First-principles data

scalar-relativistic CCSD(T) run on an isolated pair of neutral V and Y atoms, lowest electronic state found, relative to the separate atoms (remark: not checked against measurements) finished: interaction energy (1.4 Å apart) = 17.23 eV, interaction energy (1.5 Å apart) = 10.07 eV, interaction energy (1.6 Å apart) = 5.610 eV, interaction energy (2 Å apart) = -0.157 eV, interaction energy (2.2 Å apart) = -0.533 eV
HSE06 on r2SCAN geometries run on a-InGaZnO (In:Ga:Zn = 3:1:2), O atom (bonded to 2 In, 1 Ga and 1 Zn at 1.90 to 2.15 Å), pristine structure from quench run 3 (remark: such values missed their lab check; a learned potential made the glass) finished: quadrupole coupling C_Q of ¹⁷O = 1.34 MHz
LAK on r2SCAN geometries run on amorphous InGaZnO4, O atom (bonded to 2 In and 2 Zn; 2.75 Å from the defect) at interstitial H (charge +1; as a hydroxyl; nearest metals Zn at 2.5 Å, Zn at 2.5 Å, In at 2.6 Å, In at 2.8 Å and In at 3.1 Å) (remark: such values missed their lab check; a learned potential made the glass; includes a lasting rearrangement of the glass) finished: quadrupole coupling C_Q of ¹⁷O = -2.25 MHz
HSE06 run on alpha-quartz SiO2, oxygen vacancy adjacent to a carbon-for-silicon substitution (V_O–C_Si), charge +1, spin 1/2, about C1 symmetry, nucleus: O with 2 Si at 1.62 Å, 1.62 Å from the atom with the most spin, the lower in isotropic coupling's size of 2 such (remark: this charge is never the stable one) finished: isotropic ¹⁷O hyperfine coupling a = -87.5 MHz, axial ¹⁷O hyperfine coupling b (A∥ = a + 2b) = -7.20 MHz, quadrupole coupling eQVzz/h of ¹⁷O = -5.46 MHz, field-gradient asymmetry η = 0.20, net spin on the atom (in its Voronoi cell) = 0.053 electrons, net s spin on the atom (in its PAW sphere) = 0.010 electrons
B2GP-PLYP-D3(BJ)//ωB97X-D3(BJ) run on gaseous Ni(OH)(Me-amd), name: (N,N'-dimethylacetamidinato)(hydroxo)nickel (remark: the singlet is spin-contaminated, so the true gap may differ much) finished: electronic energy of the singlet relative to the triplet = 0.53 eV
optB88-vdW//rev-vdW-DF2 run on surface reaction Al(CH3CH(CH2)CH3)3Br(ads) → Al(CH3CH(CH2)CH3)2Br(ads) + CH3CH(CH2)CH3(ads) on aluminum-terminated Al3Ta(110) (remark: the same calculation in rev-vdW-DF2 missed its lab check; only an estimate, as no saddle converged) finished: activation barrier from the adsorbed reactant = 0.42 eV
r²SCAN run on TiN (No. 225), tungsten diffusing interstitially (remark: not checked against measurements) finished: migration barrier (in all three dimensions) = 1.34 eV, solution energy at the highest saddle (against bulk W) = 13.10 eV
DD-r2SCAN run on Si, substitutional zinc dopant adjacent to a substitutional boron dopant (Zn_Si–B_Si), net magnetization 1 μB (q = 0), 0 μB (q = -1) (remark: the spin is unsure) finished: mass-weighted displacement ΔQ between the charge states (0/-1) = 1.19 amu^½ Å, largest displacement of an atom between the charge states (0/-1) = 0.07 Å
r2SCAN-D4//ωB97X-D3(BJ) run on the gas-phase dissociative electron attachment e⁻ + SeF4 → SeF3 + F⁻ (remark: not checked against measurements) finished: thermochemical threshold energy at 0 K = 0.58 eV
r2SCAN+rVV10 run on amorphous Al2O3 with 7.2 OH per nm², surface O atom (bonded to H and 2 Al; donating an H bond to O; 2.5 Å below the adsorbate-free surface's top heavy atom) beside intact adsorbed TiBr4, coverage 0.90 per nm² (remark: one small patch, and a learned potential made the glass; the surface is metastable, as it has a lower form; partly dissociated, with a bond stretched by over 18%; a bond of the surface opens) finished: bond length O-H = 1.01 Å, bond length O-Al = 1.79 Å, hydrogen-bond length from H to its acceptor (donated to O) = 1.62 Å
rev-vdW-DF2 run on CO on N's site in free-standing monolayer h-BN (remark: depends on the cell's size; not checked against measurements) finished: formation energy when neutral (from graphite, O2 gas and N2 gas) = 3.03 eV
rev-vdW-DF2 run on CH2C(C)NH2* → CH2CC* + NH2* on the Mo/N-terminated β-Mo2N(001) surface (remark: not checked against measurements; the program warned about an electronic state) finished: reaction energy (each species adsorbed separately) = -0.37 eV
ωB97M-V//ωB97X-D3(BJ) run on neutral loss of H2O on electron ionization of gaseous TiCl4(OH2) (products: TiCl4⁺ + H2O + 2 e⁻) (remark: not checked against measurements) finished: thermochemical threshold energy at 0 K = 11.64 eV
PBE0-D3(BJ) run on gaseous SiMe3 finished: dipole moment = 0.73 D, HOMO energy = -5.20 eV, theoretical HOMO-LUMO gap = 3.71 eV, zero-point energy = 287.4 kJ/mol, standard entropy at 298 K = 337 J/(mol K), harmonic wavenumber of the strongest infrared band = 860 cm-1
rev-vdW-DF2 run on c-C(CHCH)CCCHCH/Ru(10-15) finished: net Bader charge on the adsorbate = -1.22 e, work function change on adsorption (one adsorbate per 1.35 nm²) = -0.29 eV, highest harmonic wavenumber of the adsorbate = 3066 cm-1
r2SCAN+rVV10 run on monolayer MoS2 with 1.4 S per nm² replaced by F, A = 1.40 nm² per surface cell (remark: from a provisional projection) finished: mean ICOHP of the intact back bonds to S before the modification (surface Mo bonded to 1 F of the added atoms) = -3.46 eV, mean ICOHP of the intact back bonds to S after the modification (surface Mo bonded to 1 F of the added atoms) = -3.58 eV
PBE0-D3(BJ) on r2SCAN+rVV10 geometries run on amorphous silicon nitride with 20 at.% incorporated H (SiN:H, simulated as Si44N62H26), one Xe atom (remark: not checked against measurements; the glass is a bond-switching model) finished: barrier to permeation (highest point of the easiest path through the glass, relative to the free gas, median over 5 cells) = 5.40 eV
binary-encounter-Bethe (BEB) theory on Hartree-Fock orbitals with an ωB97M-V threshold run on gaseous Zn(acac), name: (acetylacetonato)zinc (remark: not checked against measurements) finished: total electron-impact ionization cross section at 50 eV = 14.5 Å², total electron-impact ionization cross section at 70 eV = 15.8 Å², total electron-impact ionization cross section at 100 eV = 15.9 Å², total electron-impact ionization cross section at 200 eV = 13.4 Å², total electron-impact ionization cross section at 500 eV = 8.36 Å², total electron-impact ionization cross section at 1000 eV = 5.25 Å²
PBEsol run on (21-30)-oriented 180° domain wall in CuI with the wurtzite structure, IDB*-type boundary kinked every 2½ cells, advancing by displacement of its kinks, biaxially strained by +3% in the plane normal to the polar axis (remark: not checked against measurements) finished: wall energy = 44 mJ/m², barrier for the whole wall to move one step = 41.3 mJ/m², change in polarization across the wall = 50.2 μC/cm²
B2GP-PLYP-D3(BJ)//ωB97X-D3(BJ) run on the gas-phase dissociative electron attachment e⁻ + SnClBr3 → SnBr3⁻ + Cl (remark: not checked against measurements) finished: thermochemical threshold energy at 0 K = -0.63 eV
B3LYP-D4/C-PCM with no outer waters run on [GeCl(OH)3]⁰(aq), T-4 geometry, singlet spin state finished: highest harmonic wavenumber = 3760 cm-1
r2SCAN+rVV10 run on 4H-SiC(0001), with one H on each top Si atom, after adsorbing 6.1 H per nm², removal of one surface atom as CH4(g), A = 0.98 nm² per surface cell (remark: not checked against measurements; a rebuilt layer, which a real surface needn't reach; an upper bound; on the hexagonally stacked one of this polytype's two terraces) finished: removal energy (at the easiest site found, with any ligands taken from the surface) = 3.00 eV
HSE06-D3//r2SCAN+rVV10 run on Hf(OtBu)4 adsorbed on amorphous HfO2 with 6.7 OH per nm², molecularly adsorbed at 0.42 per nm² (remark: not checked against measurements; one small patch, and a learned potential made the glass) finished: adsorption energy (negative if bound) = -2.50 eV
r²SCAN run on the Σ5 (310)[001] symmetric tilt grain boundary in fcc Au finished: shortest Au-Au distance = 2.73 Å
scalar-relativistic r2SCAN run on rubidium–molybdenum neutral-atom pair in isolation, lowest electronic state identified finished: energy of the next electron configuration found above the lowest (0.5 Å apart) = 0.46 eV, energy of the next electron configuration found above the lowest (0.7 Å apart) = 0.62 eV, energy of the next electron configuration found above the lowest (0.8 Å apart) = 0.15 eV, energy of the next electron configuration found above the lowest (0.9 Å apart) = 0.07 eV, energy of the next electron configuration found above the lowest (1 Å apart) = 0.29 eV, energy of the next electron configuration found above the lowest (1.1 Å apart) = 0.26 eV
scalar-relativistic r2SCAN run on free pair of neutral iridium atoms, different orbitals for different spins, lowest state found finished: net number of unpaired spins (1.1 Å apart) = 2, net number of unpaired spins (1.2 Å apart) = 0.00, net number of unpaired spins (1.3 Å apart) = 0.00, net number of unpaired spins (1.4 Å apart) = 0.00, net number of unpaired spins (1.5 Å apart) = 0.00, net number of unpaired spins (1.6 Å apart) = 0.00
rev-vdW-DF2//r2SCAN+rVV10 run on clean (001) surface of C54-type TiSi2, reaction MoCl5 → MoCl5* (between the inhibitors) at a full inhibitor layer of butylphosphonic acid (bound by BuPO3H2 → PC4H10O3* + H*; 3.8 per nm²), slab cell with a surface area of 1.57 nm² (remark: not checked against measurements; the slab has a lower form) finished: reaction energy (from the separated reactants to the adsorbed products) = -1.33 eV
DD-PBE0 run on nitrogen incorporated in place of oxygen in an amorphous Ga-Zn-O network (Ga-to-Zn ratio of 5 to 1), O site with O–Ga bonds of 1.85, 1.85 and 1.89 Å before defect formation, εF at the CBM, μ = ½E(N2) and ½E(O2) (remark: a learned potential made the glass; not checked against measurements, and a related check on crystals missed; a single hole may be bound too weakly; one site in one model) finished: formation energy (charge 0) = 4.76 eV
PBEsol on r2SCAN geometries run on NiAl (No. 221), platinum-for-aluminum substitution (Pt_Al), chemical-potential range limited by precipitation of the pure elements or by vacancies forming spontaneously, without other compounds as competing phases (remark: not checked against measurements) finished: solution energy (Ni-rich, Pt from bulk Pt) = -0.65 eV, solution energy (Al-rich, Pt from bulk Pt) = 0.47 eV
r2SCAN on r2SCAN+rVV10 geometries run on organosilicate glass (SiCOH) with one methyl group to three Si (modelled as Si30C10O55H30), reaction Si-CH3 + HF → Si-F + CH4 of one molecule with one Si-CH3 bond, at one 1.83 Å bond picked as typical, with the attacked Si bonded to 3 O and 1 C, and the leaving C to 3 H and 1 Si at angles of 110°, 111° and 112° to the bond (remark: barely checked against measurements; the glass is a bond-switching model; probably about 0.2 eV too low, to judge by coupled cluster on molecules) finished: transition-state energy (relative to the free gas and the empty glass) = 1.52 eV, activation barrier (from the molecule's lowest state beside the bond) = 1.86 eV
B3LYP-D4/C-PCM with 12 explicit outer waters run on [CoF2(H2O)4]⁰(aq), S = 3/2 state in an octahedral environment finished: mean bond length from Co to F = 2.060 Å, mean bond length from Co to water = 2.159 Å, number of hydrogen bonds donated to the outer waters = 8, number of hydrogen bonds accepted from the outer waters = 9
scalar-relativistic r2SCAN run on beryllium–niobium neutral-atom pair in isolation, state: lowest found, ratio: interaction energy / unscreened nuclear repulsion energy (remark: not checked against measurements) finished: screening function (0.8 Å apart) = 0.0288, screening function (0.9 Å apart) = 0.0201, screening function (1 Å apart) = 0.0139, screening function (1.1 Å apart) = 0.00955, screening function (1.2 Å apart) = 0.00669, screening function (1.3 Å apart) = 0.00485